compound & symmetry & case & theory & remark & result \\
\hline
Ti2In2N & R-3m, No. 166 & neutral N self-interstitial, 35-atom cell, μ_i = μ_i(pure element) & DFT-PBEsol & - & ΔE_f 0.18 eV \\
KRbCoF6 & F-43m, No. 216 & - & TM & - & calculated E_gap 0.00 eV \\
LuPo & Fm-3m, No. 225 & (110) surface plane, slab thickness = 10.9 Å & DFT-r2SCAN & - & WF 3.33 eV \\
delafossite PdCoO2 & R-3m & W substituting for Co, 14.3% W & DFT-r2SCAN & - & average DOS within approximately ±0.4 eV of the Fermi level 0.421 states/eV per atom \\
ZnIn2SiO6 & R-3, No. 148 & Ga incorporated on the Si sublattice, 1 of 4 replaced & DFT-r2SCAN & - & calculated largest spacing between adjacent energy levels near the Fermi level 2.259 eV; calculated energy of the lowest unoccupied state relative to the highest occupied state 0.000 eV \\
Zr3W3N4 & C2, No. 5 & (100) surface plane, slab thickness = 11.8 Å & HSE12s & doubtful: it includes the strain energy of another functional's geometry & surface energy 2.11 J m⁻² \\
GeS2 & I-42d, No. 122 & Mn incorporated on the Ge sublattice, 1 of 10 replaced & DFT (LDA) & - & total magnetic moment per cell 3 μ_B; largest local magnetic moment (spin contribution) 2.662 μ_B \\
ordered Zr0.5Ti0.5S2 & P2/m, No. 10 & - & DFT-r2SCAN & - & m_e* 0.60 m_0 \\
ordered Mg0.4Cd0.2Zn0.4S & I-4m2, No. 119 & (100) surface plane, slab thickness = 7.8 Å & N12 & - & ionisation energy 5.96 eV \\
Na2Li2HfO4 & C2/m, No. 12 & (001) surface plane, slab thickness = 12.2 Å & BEEF-vdW & - & ionisation energy 4.56 eV \\
ordered Sc2LiAl1.5Ga0.5 & Amm2, No. 38 & - & GAM & doubtful: it relaxed to a cell whose proportions differ from the given one's by over 8% & average DOS within approximately ±0.4 eV of the Fermi level 0.768 states/eV per atom; ΔH_mix relative to Sc2LiGa2 (P4/mbm) and Sc2LiAl2 (P4/mbm) 2.226 meV/atom \\
HfO2 & Pca2_1, No. 29 & In incorporated on the Hf sublattice, 1 of 8 replaced & r2SCAN+rVV10 & - & total magnetic moment per cell 1 μ_B; largest local magnetic moment (spin contribution) 0.144 μ_B \\